Simulation summary

| formula | system | functional | remark | result |
|---|---|---|---|---|
| near-interface W_Ga in a-SiO₂/a-InGaZnO₄ (model 2) | a-InGaZnO₄ side of interface 1, d = 2.5 Å | r2SCAN | one site in one model; one charge is only metastable; the glass itself may hold the carrier; includes a wider rearrangement of the stack; the same calculation in HSE06 missed its lab check | +3/+2 trap level above the valence band edge of amorphous InGaZnO₄ 2.20 eV |
| complex of a Ga vacancy and added H near the a-Al₂O₃/a-InGaZnO₄ heterointerface | a-InGaZnO₄ side of interface 1, d = 2.2 Å | r2SCAN | one site in one model; the glass itself may hold the carrier; the passivant doesn't stay bonded at the defect; includes a wider rearrangement of the stack; an unsure charge correction; its depth differs with its charge; the same calculation in HSE06 missed its lab check | +4/+2 trap level above the valence band edge of amorphous InGaZnO₄ 0.08 eV; 0/-2 trap level above the valence band edge of amorphous InGaZnO₄ 0.84 eV |